Calculated properties

Calculations on A15 Ti3Ir in Pm-3n with DFT (PBEsol) yield a magnetic moment per atom of 0.0 μB/atom.

With r2SCAN meta-GGA, we obtain for Ca2SnO4 in #55 a magnetic moment per atom of 0.0 μB/atom.

With r2SCAN meta-GGA, we obtain for cubic Laves phase LaAl2 in #227 a magnetic moment per atom of 0.0 μB/atom.

Calculations on CuZrTiS4 in #74 with r2SCAN meta-GGA (remark: the magnetic order is undecided) yield a magnetic moment per atom of 0.1 μB/atom.

Calculations on Y5Ni2Bi in #140 with r2SCAN meta-GGA yield a magnetic moment per atom of 0.0 μB/atom.

Calculations on LuBi(BO3)2 in #148 with r2SCAN meta-GGA yield a magnetic moment per atom of 0.0 μB/atom.

With r2SCAN meta-GGA, we obtain for Th4PS3 in #221 a magnetic moment per atom of 0.0 μB/atom.

Calculations on NiTa3S6 in #182 with r2SCAN meta-GGA yield a magnetic moment per atom of 0.0 μB/atom.

With r2SCAN meta-GGA, we obtain for Fe3Zn2 in #166 a magnetic moment per atom of 0.0 μB/atom.

Calculations on Y2CuGe4O12 in #2 with r2SCAN+U (remark: the magnetic order is undecided) yield a magnetic moment per atom of 0.1 μB/atom.

Calculations on MnGaB in Cmmm with r2SCAN meta-GGA yield a magnetic moment per atom of 0.0 μB/atom.

Calculations on CaHfN2 in #166 with r2SCAN meta-GGA yield a magnetic moment per atom of 0.0 μB/atom.

With r2SCAN meta-GGA, we obtain for La3MnFeSe7 in #173 a magnetic moment per atom of 0.0 μB/atom.

With r2SCAN meta-GGA, we obtain for W2MnB2 in #127 a magnetic moment per atom of 0.0 μB/atom.

Calculations on CsC2NS2O4F6 in #15 with HSE06+D3 yield a magnetic moment per atom of 0.0 μB/atom.

With r2SCAN+rVV10, we obtain for vacancy-ordered double perovskite Cs2TeCl6 in Fm-3m a magnetic moment per atom of 0.0 μB/atom.

Calculations on RbTlGeS3 in C2/m with r2SCAN+rVV10 yield a magnetic moment per atom of 0.0 μB/atom.

With r2SCAN meta-GGA, we obtain for Ba8As5H in #82 a magnetic moment per atom of 0.0 μB/atom.

With r2SCAN meta-GGA, we obtain for Ba3Sn2 in P43212 a magnetic moment per atom of 0.0 μB/atom.

With r2SCAN meta-GGA, we obtain for VNiAl in #63 a magnetic moment per atom of 0.0 μB/atom.

With r2SCAN meta-GGA, we obtain for Ga2SbAs in I-42d a magnetic moment per atom of 0.0 μB/atom.

With r2SCAN meta-GGA, we obtain for V3AsN in Cmcm a magnetic moment per atom of 0.0 μB/atom.

With r2SCAN meta-GGA, we obtain for zinc-blende CoO a magnetic moment per atom of 0.0 μB/atom.

Calculations on Hf3SiC in Cmcm with r2SCAN meta-GGA yield a magnetic moment per atom of 0.0 μB/atom.

With r2SCAN+rVV10, we obtain for BaSi4O9 in P-6c2 a magnetic moment per atom of 0.0 μB/atom.

Calculations on wolframite InTaO4 in #13 with HSE06 hybrid DFT yield a magnetic moment per atom of 0.0 μB/atom.

With r2SCAN+U, we obtain for NiTiTeO6 in P-31c a magnetic moment per atom of 0.0 μB/atom.

With r2SCAN meta-GGA, we obtain for Na2Sr(SO4)2 in #166 a magnetic moment per atom of 0.0 μB/atom.

With r2SCAN meta-GGA, we obtain for Mn4Co8Ga3Ge in #166 (remark: the magnetic order is undecided) a magnetic moment per atom of 1.1 μB/atom.

With r2SCAN meta-GGA, we obtain for β-KSiH3 in Pnma a magnetic moment per atom of 0.0 μB/atom.

Calculations on Mg2TeO5 in #15 with r2SCAN meta-GGA yield a magnetic moment per atom of 0.0 μB/atom.

With r2SCAN meta-GGA, we obtain for Ca6ZrS8 in #225 a magnetic moment per atom of 0.0 μB/atom.